First-principles data

We ran r²SCAN on Sn2InFe3 (Cmmm) (remark: not the ground state) and found that its volume is 18 Å³/atom.
When Se substituting for As in Cs2GeAs2 (Ibam) (1 in 12) is calculated with r2SCAN+rVV10 (remark: doubtful: it includes the strain energy of another functional's geometry), the substitution energy is -0.4 eV.
When Al at the Cd position (AlCd) (site 1 of 2) in HgCdMgS3 (P3m1) (substitution level 1/8) is calculated with LDA, the calculated widest gap near the Fermi level is 0.472 eV and the calculated gap between filled and empty levels is 0.000 eV.
We ran r2SCAN+D3(BJ)-ATM on the (001) surface plane of Zr5C4N (Immm) (t_film = 16.4 Å) and found that its surface energy is 3.7 J/m2.
We ran GAM on Fe at the Pt position (FePt) (site 1 of 3) in Ag3Pt5 (Cm) (substitution level 1/20) and found that its density of states within about 0.4 eV of the Fermi level is 0.760 states/eV per atom, its spin polarisation near the Fermi level is -8.23 %, its net spin moment of the cell is 4.375 μB and its largest spin moment on one atom is 3.366 μB.
When the (11-20) surface plane of Sn2Pd3Sc2 (R3m) (t_film = 9.1 Å) is calculated with HSE (remark: doubtful: it includes the strain energy of another functional's geometry), the surface energy is 1.3 J/m2.
When a neutral Ni vacancy (site 3 of 4) in CrFe2Ni9 (P4/mmm) (48-atom cell) is calculated with r²SCAN, the mean outward shift of the defect site's first shell of neighbours is -0.024 Å and the largest shift of a host atom is 0.061 Å.
When the (100) surface plane of BiSnCuTe3 (P2_1/m) (t_film = 9.0 Å) is calculated with HSE, the work function is 4.4 eV.
We ran r2SCAN+rVV10 on Zn substituting for Cu in Cu2O3 (Fdd2) (1 in 12) and found that its net spin moment of the cell is 1 μB and its largest spin moment on one atom is 0.536 μB.
When CaLa3In8 (R3m) is calculated with r²SCAN, the density of states within about 0.4 eV of the Fermi level is 0.555 states/eV per atom.
We ran rev-vdW-DF2 on WZrPdSe6 (Cm) (remark: doubtful: it includes the strain energy of another functional's geometry) and found that its formation energy is -0.6 eV/atom.
We ran GGA-PBEsol on the (100) surface plane of Ga2PAs (Pca2_1) (t_film = 10.2 Å) and found that its electron affinity is 4.2 eV.
We ran HSE on Al at the Ir position (AlIr) in MoIrO5 (Amm2) (substitution level 1/4) and found that its substitution energy is -5.8 eV.
When the (001) surface of NiCu (C2/m) (3.8 Å film) is calculated with GGA-PBEsol, the surface energy is 2.1 J/m2.
When a neutral Ge vacancy in MgRuIrGe (F-43m) (32-atom cell) is calculated with r²SCAN, the mean outward shift of the defect site's first shell of neighbours is 0.032 Å and the largest shift of a host atom is 0.055 Å.
We ran HSE on a neutral missing Sr atom (VSr) in Pt7CaSr2Si2 (C2/m) (36-atom supercell, elemental reference states) (remark: doubtful: it includes the strain energy of another functional's geometry) and found that its formation energy is 2.5 eV.
We ran r²SCAN on Cu at the Au position (CuAu) in AuPdCa (C2/m) (substitution level 1/12) and found that its lattice constant a is 9.539 Å, its lattice constant b is 5.486 Å, its lattice constant c is 5.549 Å, its mean distance from the doped site to its 6 nearest neighbours is 2.639 Å and its change in volume per atom is -0.930 %.
We ran GGA-PBEsol on Sn3Ge7 (Imm2) and found that its density of states within about 0.4 eV of the Fermi level is 0.106 states/eV per atom.
When the (010) surface of CaCu2GaGe (Imm2) (12.2 Å film) is calculated with r2SCAN+SOC, the work function is 3.7 eV.
We ran HSE on a thin (10-10)-oriented layer of Al2MgB6 (thickness ≈ 14 Å, indexed as {11-20} in the underlying hexagonal cell) and found that its density of states within about 0.2 eV of the Fermi level is 0.132 states/eV per atom.
We ran r2SCAN+rVV10 on Ni4Ti4Ge3Si5 (Pm) and found that its density of states within about 0.4 eV of the Fermi level is 0.588 states/eV per atom.
We ran r²SCAN on the (110) surface plane of zircon-type VHoO4 (t_film = 5.0 Å) and found that its electron affinity is 5.1 eV.
We ran GGA-PBEsol on GaSr2Te4 (P2_1/m) and found that its formation energy is -1.0 eV/atom.
We ran r²SCAN on a neutral Ca vacancy in CaPdO3 (Cmcm) (30-atom cell) and found that its net spin moment of the cell is 2 μB and its largest spin moment on one atom is 0.327 μB.